DFT results

DFT-HSE06 gives a neutral manganese antisite on the lithium site in LiMnPO5 (P-1, triclinic) (32-atom cell, from the pure elements) a defect formation energy of -0.25 eV. DFT-PBEsol gives the neutral indium vacancy (5-fold site) in In5AlAs3Sb3 (Amm2, orthorhombic) (24-atom cell, from the pure elements) (remark: doubtful) a defect formation energy of 0.56 eV. AM05 predicts that a neutral zinc interstitial in Ca3ZnAl3Sn2 (P31m, trigonal) (27-atom cell, from the pure elements) (remark: doubtful: it includes the strain energy of another functional's geometry) has a defect formation energy of 1.39 eV. DFT-HSE06 gives the neutral cobalt vacancy (site 2 of 2) in MgCo (Fd-3m, cubic) (24-atom cell, Mg-rich) (remark: doubtful: it includes the strain energy of another functional's geometry) a defect formation energy of 0.28 eV. PET-OMat-S (machine-learned potential) gives a neutral scandium antisite on the lanthanum site in LaScNi4 (F-43m, cubic) (24-atom cell, from the pure elements) a defect formation energy of -0.83 eV. PET-MAD-S 1.6 (machine-learned potential) gives the neutral copper vacancy (site 1 of 6) in Ag2Cu3In (P3m1, trigonal) (48-atom cell, from the pure elements) a defect formation energy of 0.68 eV. DFT-HSE06 predicts that the neutral bromine vacancy in FrSnBr3 (Pm-3m, cubic) (35-atom cell, from the pure elements) (remark: doubtful: it includes the strain energy of another functional's geometry) has a defect formation energy of 2.99 eV. SevenNet-l3i5 (machine-learned potential) gives a neutral interstitial hydrogen atom in TaRhCu4 (F-43m, cubic) (24-atom cell, from the pure elements) a defect formation energy of 0.30 eV.